{"compound": "CdSiAsP", "space_group": "I2_12_12_1", "method": "r²SCAN+rVV10", "heat of formation [eV atom⁻¹]": -0.2}
{"compound": "Sn2Cd2As3N", "space_group": "C2", "method": "r²SCAN", "ρ [g/cm³]": 5.95, "energy above the lowest-energy combination of other phases [meV atom⁻¹]": 108, "atomisation energy per atom [eV atom⁻¹]": 2.81, "electronic DOS g(EF) [per eV per atom]": 0.00}